## bare, unpassivated (0001) surface of the α polymorph of Al$_2$O$_3$, F atom (in F4W; bonded to W, and to Al of the surface) of reacted WF6 (split into F4W (on Al and O) and 2 × F (on Al)), at a coverage of 0.73/nm²
r2SCAN ΔSCF on r2SCAN+rVV10 geometries results
remark: not checked against measurements; other products may be lower
F 1s binding energy shift relative to F bonded to W in gas-phase WF$_6$: -2.00 eV
F 1s BE shift, initial-state part (reference: F bonded to W in gas-phase WF$_6$): -1.41 eV
final-state relaxation contribution to the F 1s chemical shift from fluorine bonded to tungsten in the free WF$_6$ molecule: -0.59 eV

## Ru(0001), with a quarter layer of O in hcp hollows (2×2), F atom (bonded to C; one of 6 alike) of intact adsorbed hexafluorobutadiene, coverage 0.99 per nm²
PBEsol ΔSCF on r2SCAN+rVV10 geometries results
remark: not checked against measurements; at best metastable, as a reacted form is lower; a bond of the surface opens
F 1s binding energy shift relative to F bonded to C in gas-phase C$_4$F$_6$ (1.31 Å from its heavy neighbor), with the adsorbate-free surface's work function added: -4.09 eV

## clean ($\bar{1}$11) face of HfO$_2$ in the monoclinic phase, F atom (in F3Si; bonded to Si; one of 2 alike) of reacted SiF4 (split into F3Si (on Hf and O) and F (on Hf)), at a coverage of 0.76/nm²
HSE06 ΔSCF on r2SCAN+rVV10 geometries results
remark: not checked against measurements; other products may be lower
F 1s binding energy shift relative to F bonded to Si in gas-phase SiF$_4$: -1.85 eV

## amorphous SiO2 with 4.1 OH per nm², F atom (bonded to Ta; F-Ta 1.84 Å) of intact adsorbed TaF5, coverage 0.69 per nm²
r2SCAN ΔSCF on r2SCAN+rVV10 geometries results
remark: not checked against measurements; one small patch, and a learned potential made the glass; the surface is metastable, as it has a lower form
F 1s binding energy shift vs. Ta-bonded F in gaseous TaF$_5$ (F–Ta bond length 1.84 Å): -1.38 eV
initial-state part of the F 1s shift (relative to F bonded to Ta in gaseous TaF5, 1.84 Å from its heavy neighbour): -0.64 eV
final-state (screening) part of the F 1s shift (relative to F bonded to Ta in gaseous TaF5, 1.84 Å from its heavy neighbour): -0.74 eV

## Cl-terminated Si(100)-(2×1) (one Cl per dimer atom), F atom (bonded to Si of the surface; F-surface Si 1.60 Å) of reacted F2 (split into 2 × F (on Si)), at a coverage of 0.85/nm²
PBEsol ΔSCF on r2SCAN+rVV10 geometries results
remark: not checked against measurements; other products may be lower
F 1s XPS chemical shift referenced to the F-bonded F atom of gas-phase F$_2$: -5.87 eV

## amorphous InGaZnO4 with 6.9 OH per nm², F atom (in F5W; bonded to W, and to Ga of the surface) of the adsorbed product of the step O-H* + WF6 → O-WF5* + HF, coverage 0.86 per nm²
r2SCAN ΔSCF on r2SCAN+rVV10 geometries results
remark: not checked against measurements; one small patch, and a learned potential made the glass; the surface is metastable, as it has a lower form; the product may have lower forms
F 1s binding energy shift relative to F bonded to W in gas-phase WF$_6$: -2.93 eV
F 1s BE shift, initial-state part (reference: F bonded to W in gas-phase WF$_6$): -1.80 eV
final-state relaxation contribution to the F 1s chemical shift from fluorine bonded to tungsten in the free WF$_6$ molecule: -1.13 eV